crystal, space group, case, functional, minimum Ru–Sb interatomic distance in charge state 0 [Å], off-center displacement of Ru (charge state 0) [Å]
zinc-blende InSb, "F-43m, No. 216", Ru_In defect, HSE06, 2.58, 0.03